Simulation summary

- aqueous H₂O₂–HCl oxidation of the Ge–H bond of GeH₂(SiH₃)–H as a molecular model of SiGe, microsolvated by 3 additional waters, 1 M etchant with its components preassociated, oxidation in a single step: ωB97M-V/SMD//B3LYP-D4 (remark: this method missed its lab check) E_elec(RC) rel. to isolated reactants -17.2 kJ mol⁻¹, electronic energy ΔE of the product complex referenced to the free reactants -405.9 kJ mol⁻¹
- the reaction Pt(CH3)(CO)2* → Pt(CH3)(CO)* + CO* on Pt(111): harmonic transition-state theory on rev-vdW-DF2 (remark: this method missed its lab check on barriers; a ligand is bound by another atom than usual) log10(kf/s⁻¹) at 200 °C 11.8, log10(kf/s⁻¹) at 300 °C 12.1, log10(kf/s⁻¹) at 400 °C 12.3
- hydroxylated monoclinic ZrO2(-111), with 4.5 bridging OH per nm², Pt atom (bonded to 8 C) of intact adsorbed Pt(MeCp)Me3, coverage 0.75 per nm²: HSE06 ΔSCF on r2SCAN+rVV10 geometries (remark: not checked against measurements; less sure for a transition metal in a compound) core-level Pt 4f7/2 binding-energy shift (relative to Pt bonded to 8 C in gaseous Pt(MeCp)Me3) -0.61 eV
- HBr-covered Cu₂O(111) (9.7 HBr/nm², initially bare), 1.24 nm² supercell: r2SCAN+rVV10 (remark: a rebuilt layer, which a real surface needn't reach) ⟨q_Bader⟩ before modification, surface Cu sites taking up 1 added Br 0.43 e, mean QTAIM (Bader) atomic charge of surface Cu in the modified surface, 1 added Br attached 0.49 e, mean length of the intact back bonds to Cu, O before the modification (surface Cu bonded to 1 Br of the added atoms) 2.314 Å, mean length of the intact back bonds to Cu, O after the modification (surface Cu bonded to 1 Br of the added atoms) 2.409 Å
- OH/H-terminated Si(100)-(2×1) (one of each per dimer, all OH on the same side of the dimer row), O atom (in a molecule with no bond to the surface; bonded to C; accepting 2 H bonds from O) of intact adsorbed acetone, adsorption density 0.85 nm⁻²: HSE06 ΔSCF on r2SCAN+rVV10 geometries (remark: the surface is metastable, as it has a lower form; at best metastable, as a reacted form is lower; less sure, as electrons probably drifted into a level that the hole pulls down; a charge-transfer final state, so the main line may lie higher) O 1s core-level binding energy (CLBE, from the surface's pre-adsorption vacuum level, aligned to one measured peak) 537.33 eV
- a-In-Zn-O (cation ratio In:Zn = 2:1), In atom (bonded to 6 O at 2.08 to 2.37 Å), quenched structure 7, no defects: r2SCAN with semicore states (remark: such values missed their lab check, which had only other elements; a learned potential made the glass) ¹¹⁵In quadrupolar coupling constant C_Q -262 MHz
- hydroxyl-terminated wurtzite ZnO(0001) with bridging OH at a surface density of 5.6 nm⁻², I atom (in I3Sn; bonded to Sn) of the adsorbed product of the step O-H* + SnI4 → O-SnI3* + HI, adsorption density 0.92 nm⁻²: r2SCAN ΔSCF on r2SCAN+rVV10 geometries (remark: not checked against measurements; the slab has an unscreened polarization field; the product may have lower forms) initial-state contribution to the I 3d5/2 core-level shift relative to I bonded to Sn in gas-phase SnI₄ -1.72 eV
- a-Ga-Zn-O (cation ratio Ga:Zn = 1:2), Zn atom (bonded to 4 O; 3.47 Å from the defect) at an O vacancy holding one H (charge +1; as H on metal; the missing O was bonded to 1 Ga and 3 Zn; nearest metals Ga at 1.8 Å, Zn at 2.0 Å, Zn at 2.3 Å, Zn at 3.1 Å and Ga at 3.4 Å): r2SCAN (remark: not checked against measurements; a learned potential made the glass; includes a lasting rearrangement of the glass; without the cell's charged background, about 0.2 eV higher per unit of positive charge; with the core hole its sign may differ) initial-state chemical shift of the Zn 1s binding energy from its mean in the defect-free film 0.01 eV, ΔEB(Zn 1s, initial state) with respect to the same site in the defect-free cell 0.05 eV